1. oxygen vacancy near the Al2SiO5/GaN(0001) interface, a-Al2SiO5/GaN(000-1) N-face, interface 2, 1.1 Å into the a-Al2SiO5: r2SCAN (remark: one site in one model; a lower structure may be missing; the same calculation in HSE06 missed its lab check) Fermi level position above the GaN VBM where the stable charge state changes between +2 and 0 1.85 eV
2. cubic AlAs (aluminum arsenide) [F-43m], struck As lattice atom, 4 Al nearest neighbours, 144-atom supercell at 0 K, initial velocity ~3° from [-1-1-1] and 3° from the vector to one of those neighbours, aimed to miss the Al atom 2.5 Å ahead by 0.1 Å: r²SCAN molecular dynamics peak displacement of the struck atom (6.91 eV recoil) 0.98 Å, peak displacement of the struck atom (8.29 eV recoil) 1.07 Å, peak displacement of the struck atom (9.95 eV recoil) 1.17 Å, peak displacement of the struck atom (10.9 eV recoil) 1.23 Å, peak displacement of the struck atom (11.9 eV recoil) 1.28 Å
3. MoO2Br2 adsorbed on Mo(321) precovered with 6.3 Br per nm², 1.11 nm² cell: optB88-vdW//rev-vdW-DF2 (remark: the same calculation in rev-vdW-DF2 missed its lab check on clean surfaces; the layer rearranges into a higher form than its reference, and a lower one may exist; an adsorbed state may be short-lived; it may split as it lands) change in adsorption energy relative to the clean surface (positive = weaker binding) 2.97 eV
4. reaction Rh(C2H4)2(Cp)* → Rh(cyclo[CCHCHCHCH])(C2H4)2* + H* on Rh(111) precovered with 7.6 CO per nm², slab area 1.57 × 10⁻¹⁴ cm² per cell: optB88-vdW//rev-vdW-DF2 (remark: the same calculation in rev-vdW-DF2 missed its lab check on clean surfaces' barriers; any barrier to entering the layer is left out) transition-state energy referenced to the vapour-phase reactant -1.26 eV
5. initially bare W(110), then modified (added H: 21.2 per nm²), recoil ejection of W from the surface, kick along the outward normal to the W atom, which has 10 W-W and 4 W-H bonds to the surface and lies 1.21 Å below the highest atom, 0.85 nm² cell at 0 K, one trajectory after a recoil of 10.82 eV, the departing fragment being the kicked atoms with any ligands that hung on them, less any that have broken away: r²SCAN molecular dynamics sum of the atomic-sphere magnetic moments of the departing fragment at 216.29 fs 1.89 μ_B, sum of the atomic-sphere magnetic moments of the departing fragment at 308.64 fs 1.84 μ_B, sum of the atomic-sphere magnetic moments of the departing fragment at 387.36 fs 1.86 μ_B, sum of the atomic-sphere magnetic moments of the departing fragment at 468.47 fs 1.92 μ_B
6. AlN(10-10) with one NH2 on each top Al and one H on each top N, after 1.1 NH2 per nm² are replaced by Br, reaction NH2(surface) + 1/2 Br2(g) → Br(surface) + 1/2 N2(g) + H2(g), periodic surface cell, 0.93 nm² in area: RPBE//r²SCAN+rVV10 (remark: not checked against measurements) mean energy change of the reaction on going from zero to this coverage -0.53 eV
7. amorphous In-Ga-Zn-O (In:Ga:Zn = 1:3:6), O atom (bonded to 1 Ga and 2 Zn; 3.12 Å from the defect) (the lower in shift of 2 such) at interstitial H (charge -1; as H on metal; nearest metals Zn at 1.7 Å, Zn at 1.7 Å, Zn at 3.1 Å, Zn at 3.1 Å and Zn at 3.3 Å): r2SCAN (remark: not checked against measurements; a learned potential made the glass; usually not the lowest form at this charge; without the cell's charged background, about 0.2 eV higher per unit of positive charge; with the core hole its sign may differ) O 1s BE shift (initial state only) vs. mean O BE of the defect-free film -0.20 eV, ΔE_B(O 1s, initial state) with respect to the same site in the defect-free cell -0.10 eV
8. Ag adsorbed on free-standing single-layer InSe: HSE06 (remark: such values missed their lab check) transition level ε(1+/0) measured from the VBM 1.75 eV, donor ionization energy (1+/0) 0.51 eV, ε(+1/0) − E_vac -4.68 eV, acceptor ionization energy (0/1-) 2.39 eV, transition level ε(0/1-) measured down from the CBM -0.12 eV, ε(0/-1) − E_vac -4.04 eV
9. Ru(dmbd)(CO)3* → Ru(CO)3* + dmbd* on Ru(0001) + 3.8 CO/nm², 1.59 nm² cell, dmbd: 2,3-dimethylbutadiene: optB88-vdW//rev-vdW-DF2 (remark: the same calculation in rev-vdW-DF2 missed its lab check on clean surfaces' barriers; the barrier may be far too high, as the top wasn't joined to the reactant; no saddle, as the path falls straight to the products) top of the proposed energy profile, with the gas-phase reactant as the zero of energy -2.88 eV
10. hexagonal TiB2 (titanium boride) [P6/mmm], La-on-Ti substitution (LaTi), rich limits from the elemental reference phases or the onset of spontaneous vacancy formation, neglecting secondary compound phases: optB86b-vdW on r²SCAN geometries (remark: not checked against measurements; may not be converged with the cell's size) solution energy of La under Ti-rich conditions, relative to bulk La 7.11 eV, solution energy of La under B-rich conditions, relative to bulk La 3.82 eV
11. indium zinc oxide (amorphous, 1 In per 2 Zn), Zn atom (bonded to 3 O and 1 H; to 4 O without the defect; 1.72 Å from the defect) at an O vacancy holding one H (charge +1; as H on metal; the missing O was bonded to 1 In and 3 Zn; nearest metals Zn at 1.9 Å, Zn at 1.9 Å, In at 2.4 Å, Zn at 2.8 Å and In at 3.0 Å): r2SCAN (remark: such values missed their lab check; a learned potential made the glass; includes a lasting rearrangement of the glass) QCC C_Q for Zn-67 17.1 MHz, asymmetry parameter of the nuclear quadrupole interaction 0.58
12. rhombohedral YOF, Pt-on-Y substitution (PtY): r2SCAN net atomic charge of Pt from Bader analysis, defect charge state +3 2.02 e, net atomic charge of Pt from Bader analysis, defect charge state +2 1.85 e, net atomic charge of Pt from Bader analysis, defect charge state 0 1.16 e, net atomic charge of Pt from Bader analysis, defect charge state -1 0.82 e, net atomic charge of Pt from Bader analysis, defect charge state -3 -0.16 e
13. cubic Si [Fd-3m], He_i at the 90° Shockley partial, Burgers vector 1/6⟨112⟩, line along ⟨110⟩, glide plane (111), core structure: glide set, with the single-period reconstruction, one defect per 15.4 Å of line: r2SCAN (remark: this method missed its lab check; the clean core has a lower form, which was corrected for) defect–dislocation binding energy for q = 0, positive for attraction 0.39 eV
14. scission of SiH3CH3* into CH3* and SiH3* on Si-terminated TiSi2 (111) in the C54 structure, precovered with 8.8 Br atoms per nm², slab area 1.36 × 10⁻¹⁴ cm² per cell: rev-vdW-DF2 (remark: this method missed its lab check on clean surfaces' barriers; the surface itself rearranges; an adsorbed state may be short-lived; the layer has a lower arrangement that the search missed; the search may have missed a lower arrangement of the layer; may include a further rebuilding of the surface; the layer is metastable; only an estimate, as no saddle converged) E_TS − E_IS, with the adsorbed reactant as initial state 2.13 eV
15. gaseous Se(SiMe3)Cl, name: chloro(trimethylsilyl)selenium: binary-encounter-Bethe (BEB) theory on G0W0 levels//ωB97X-D3(BJ) (remark: not checked against measurements) electron energy at the ionization cross section maximum 65 eV
16. step in which adsorbed Ru(C2H5)Cl3 and adsorbed H react to give adsorbed RuCl3 and adsorbed C2H6 on Al/Ru-terminated RuAl(110): harmonic transition-state theory on r²SCAN+rVV10//rev-vdW-DF2 (remark: the same calculation in rev-vdW-DF2 missed its lab check on barriers; the saddle is only one stage's, and another may be higher; DFT didn't follow the whole path; the slab's lower magnetic state isn't used) 200 °C forward rate constant per site at unit coverages, log10(k/s⁻¹) 2.2, 300 °C forward rate constant per site at unit coverages, log10(k/s⁻¹) 4.2, 400 °C forward rate constant per site at unit coverages, log10(k/s⁻¹) 5.6, log10 k_b (s⁻¹ per site, unit coverages) at 300 °C 9.4
17. amorphous In-Ga-Zn oxide (In:Ga:Zn = 3:1:1), In atom (bonded to 6 O at 2.08 to 2.61 Å), defect-free, quenched sample 7: r2SCAN (remark: such values missed their lab check, which had only other elements; a learned potential made the glass) ¹¹⁵In quadrupole coupling C_Q (eQV_zz/h) 279 MHz, asymmetry parameter of the nuclear quadrupole interaction 0.88
18. tetragonal (P42/nmc) Hf0.5Zr0.5O2 co-doped with 9.38 at.% Sc and 9.38 at.% V (cation basis), fully relaxed, single Hf13Zr13Sc3V3O64 SQS: HSE06 on r²SCAN+rVV10 geometries (remark: not checked against measurements) theoretical band-gap energy (counting any defect levels) 3.67 eV
19. amorphous SiO2 with 4.1 OH/nm², band of the O-H stretch of weakly hydrogen-bonded OH bonded to Si (one mode per cell) at the reacting site before the step O-H* + (O)2MoCl3* → (O)3MoCl2* + HCl (earlier: MoCl5 binds at O-H and loses Cl as HCl, then the grafted group loses Cl as HCl to another O-H), computational cell 1.5 nm² in area: r²SCAN+rVV10 (remark: one small patch, and a learned potential made the glass) mean bond distance of the stretching bonds 0.964 Å, hydrogen-bonded H···Cl separation 2.78 Å
20. indium zinc oxide (amorphous, 1 In per 3 Zn), O atom (bonded to 2 In and 2 Zn at 1.96 to 2.20 Å), melt-quench model no. 5, without defects: HSE06 on r²SCAN geometries (remark: such values missed their lab check; a learned potential made the glass; the sign means little, as η is near 1) ¹⁷O C_Q 2.52 MHz
21. baddeleyite (ZrO2), Mn-on-Zr substitution (MnZr), charge +1, spin 2, about C1 symmetry, nucleus: O with 3 Zr at 2.05 to 2.19 Å, 4.1 Å from the atom with the most spin: HSE06 p-orbital spin population in the atom's PAW sphere 0.028 electrons
22. rutile TiO2 [P42/mnm], Pd on Ti's site, charge +1, spin 1/2, about C1 symmetry, nucleus: O with 2 Ti at 1.93 to 1.97 Å and 1 Pd at 1.96 Å, 3.89 Å from the atom with the most spin: DD-PBE0 on HSE06 geometries (remark: a lower, rearranged state exists) ¹⁷O Fermi contact term 1.00 MHz, axial component of the ¹⁷O hyperfine tensor, (A∥ − A_iso)/2 -7.73 MHz, ¹⁷O quadrupole coupling constant -6.47 MHz, Voronoi atomic spin population ρ 0.027 electrons
23. BAs (F-43m) with O on 3.12% of the As sites (1.1×10²¹ cm⁻³), periodic array of neutral dopants, at the undoped r2SCAN lattice, site symmetry mm2, no spin-orbit coupling: LAK on r²SCAN geometries (remark: not checked against measurements; another form is close in energy, and other methods may prefer it) shift on doping of the fourth-lowest level into which the valence band edge splits (majority spin) 0.855 eV, spectral weight of the fourth-lowest level into which the valence band edge splits (majority spin) 11 %
24. rhombohedral Bi2Te3, Nb-on-Bi substitution (NbBi): HSE06 (remark: a charge may not be stable; this method missed its lab check on levels) emission bandwidth at 300 K for electron capture by a center of charge +1 0.19 eV